First-principles data

wurtzite GaN (P63mc), B on Ga's site next to Mn on Ga's site, charge 0, spin 2, about C1 symmetry, nucleus: Ga with 4 N at 1.93 to 1.99 Å, 3.12 Å from the atom with the most spin; HSE06; e²qQ/h for ⁶⁹Ga: -7.13 MHz; EFG asymmetry (V_xx − V_yy)/V_zz: 0.89; integrated spin magnetization in the atom's Voronoi volume: 0.009 electrons; atomic s spin population ρ_s (PAW sphere): 0.003 electrons; spin-up minus spin-down p occupation in the atom's PAW sphere: 0.006 electrons; integrated d spin density inside the atomic PAW sphere: 0.002 electrons